First-principles data

Calculations on Ge-site Ga in yttrium aluminum germanide Y3Al4Ge2 (P31m) (site fraction 1/6) with r2SCAN yield a substitution energy of 0.2 eV. Calculations on vanadium-site Te in wolframite-type InVO4 (P2/c) (site fraction 1/4) with TASK yield a calculated widest gap in the density of states around EF of 2.311 eV and a calculated ε(lowest unoccupied) − ε(highest occupied) of 0.000 eV. With r2SCAN, we obtain for Cu-site Pd in hafnium copper phosphide Hf4CuP (P4/mcc) (site fraction 1/4) a N(E) within ~0.4 eV of EF of 0.740 states/eV per atom. Calculations on the Sc-Pd-Zn compound Sc2PdZn6 (C2/m) with SevenNet-0 (machine-learned potential) (remark: doubtful: it relaxed to a cell whose proportions differ from the given one's by over 8%) yield a formation energy per atom of -0.4 eV/atom. With LDA, we obtain for the Sc-Rh-Pd compound Sc4RhPd3 (P4/mmm) a N(E) within ~0.2 eV of EF of 0.616 states/eV per atom. Calculations on Ir2CoNiRh2Al8 (Imm2) with HSE06 yield a volume per atom of 14 Å3/atom. With HSE06, we obtain for a neutral interstitial Li atom in Ba2SiS4 (P21/m) (28 atoms per supercell) a calculated ε(lowest unoccupied) − ε(highest occupied) of 0.000 eV. With HSEsol, we obtain for the (0001) surface of Ir2Rh (P-3m1) (13.2 Å film) a work function φ of 5.7 eV. With PBEsol, we obtain for the (0001) surface plane of Np-Pd compound NpPd3 (P63/mmc) (d_slab = 16.5 Å) a N(E) within ~0.2 eV of EF of 2.217 states/eV per atom, a spin polarisation of the electronic states near the Fermi level of 89.68 % and a maximum atom-resolved spin moment of 3.444 μB. With optB88-vdW, we obtain for the (110) surface of VPd2Au2 (I4/mmm) (7.8 Å film) a N(E) within ~0.2 eV of EF of 0.728 states/eV per atom. With N12, we obtain for the neutral Rh vacancy in Ti-Rh-Co compound Ti2RhCo5 (I4/mmm) (32 atoms per supercell, pure elements as reference) (remark: doubtful: it includes the strain energy of another functional's geometry) a formation enthalpy of 2.6 eV. Calculations on CaSnCd2O4 (Pmm2) with MACE-MPA-0 (machine-learned potential) yield a volume per atom of 19 Å3/atom. Calculations on the strontium molybdenum fluoride SrMoF6 (I4/m) with BEEF-vdW (remark: doubtful: the average over energy may be far from the value at the Fermi level itself, and can even change the other way) yield a N(E) within ~0.2 eV of EF of 0.970 states/eV per atom. Calculations on Hf substituting for Cr in C40 CrSi2 (P6222) (1 in 9) with PBE0 (remark: doubtful) yield a calculated widest gap in the density of states around EF of 0.425 eV and a calculated ε(lowest unoccupied) − ε(highest occupied) of 0.425 eV. As measured, undoped CrSi2 (C40, P6222) has a band gap of 0.35 eV (single crystal). Calculations on Ag-site Bi in palladium silver telluride Pd2AgTe4 (Fd-3m) (site fraction 1/8) with r2SCAN (remark: doubtful) yield a substitution energy of 0.5 eV. Calculations on the magnesium nickel oxide MgNiO3 (R-3) with PBEsol+DMFT yield a highest long-lived on-site d-electron moment in the paramagnetic (PM) phase of 0.016 μB and a maximum equal-time d-shell moment of 1.174 μB.